Computed values

Calculations on Cs3CuI2F3 in P-1 with r²SCAN yield an energy of formation of -2.1 eV per atom.

Calculations on TlRa2PaO6 in P63mc with r²SCAN yield an energy of formation of -2.7 eV per atom.